Calculated properties

Formula	Space group	System	Functional	Remark	Average electron effective mass [m0]	observed
Ar	Im-3m	at 2 GPa	r2SCAN	-	0.52	Ar (solid, Fm-3m) at ambient pressure: electron mass = 0.45 m_e (from Wannier series of methyl iodide impurity, impurity absorption spectra)
Pb4O2TeSe	Amm2	-	WC	-	0.40	-
MgBe3Se4	P-43m	-	mBEEF	-	0.42	-
Ag$_{2}$UO$_{4}$	No. 65	-	r2SCAN+D3(BJ)	-	4.48	-
Cd2HgSnTe4	P1, triclinic	-	r2SCAN	-	0.17	-
LiSc$_{2}$NbO$_{6}$	No. 14	-	r2SCAN	-	1.43	-
C$_{8}$H$_{10}$N$_{2}$	No. 14	at 6 gigapascals	r2SCAN+D3(BJ)	-	1.31	-
Ga$_{2}$Te$_{2}$S$_{3}$	No. 12	-	PBEsol+D3	doubtful: it relaxed to a cell whose proportions differ from the given one's by over 8%	0.30	-
lead-tin yellow type I (Pb$_{2}$SnO$_{4}$)	No. 139	at 3 gigapascals	r2SCAN	-	0.41	-
CaTl2Se2O8	R-3m	on the lattice of SrTl2Se2O8	HSE06	-	1.12	-
ordered Cd$_{0.8}$Zn$_{0.2}$Se$_{0.2}$Te$_{0.8}$	No. 119	-	r2SCAN	-	0.09	-
NaHTe	No. 11	-	HSE06	-	0.52	-
GeCl2F3I	Cmce	-	r2SCAN+rVV10	-	1.00	-
Mg$_{3}$Cd$_{3}$Se$_{5}$Te	No. 156	-	HSE06	-	0.16	-
CaSn$_{2}$Se$_{3}$	No. 71	-	PBEsol	-	0.16	-
Al3B2Sb5	I-4m2	-	HSE06	-	0.28	-
NaHg$_{2}$AlS$_{4}$	No. 121	-	r2SCAN	-	0.18	-
Ca$_{2}$Ti$_{2}$SnO$_{8}$	No. 12	uniaxial strain ∥ [001]: -3%	r2SCAN+D3(BJ)-ATM	doubtful	2.42	-
ordered Cd$_{0.5}$Zn$_{0.5}$Se$_{0.875}$Te$_{0.125}$	No. 25	+1.5% [001]/[100] shear strain	r2SCAN	-	0.11	-
ordered Al$_{0.5}$Ga$_{1.5}$O$_{3}$	No. 146	+3% (0001) biaxial strain, out-of-plane dimension fixed	r2SCAN	-	0.26	-
potassium pentaselenide (K$_{2}$Se$_{5}$)	No. 12	at 2 gigapascals	PBEsol	doubtful: the gap is so narrow that the bands may be inverted	0.17	-
Cd$_{5}$BeS$_{3}$Te$_{3}$	No. 8	(001) biaxial strain, ε = -2.4%	r2SCAN	-	0.15	-
sodium thiophosphate (Na$_{3}$PS$_{4}$)	No. 31	-	r2SCAN	-	1.25	-
C$_{16}$H$_{11}$IO	No. 1	-	rVV10	doubtful	5.19	-
C$_{7}$H$_{8}$Cl$_{2}$O$_{4}$	No. 5	at 4 gigapascals	LDA	-	4.15	-
ordered SbGaS$_{2.5}$Se$_{0.5}$	No. 5	-	PBEsol	-	0.45	-
CaBi$_{2}$TiO$_{6}$	No. 146	at 16 gigapascals	AM05	doubtful	1.22	-
Zn2GaAl3O8	Cm	on the lattice of Zn2InAl3O8	PBEsol	-	0.28	-
Pb$_{3}$STe$_{2}$	No. 156	-	r2SCAN	-	0.37	-
C$_{5}$Cl$_{3}$MnO$_{5}$Sn	No. 14	(001) biaxial strain, ε = +2%	r2SCAN+rVV10	-	1.91	-
tribromofluoromethane (CBr$_{3}$F)	No. 62	-	PBEsol+D3(BJ)	doubtful	2.79	-
SrCu$_{2}$O$_{2}$	No. 141	(100) biaxial strain, ε = +1%	r2SCAN	-	1.29	-